First-principles data

At the SevenNet-0 (machine-learned potential) level, AlIn2GaO4F4 in Cm (remark: doubtful: the cell and its end members may not have kept one structure) shows a mixing energy relative to AlGa3O4F4 and AlIn3O4F4 in the P3m1 structure of 19.14 meV/atom.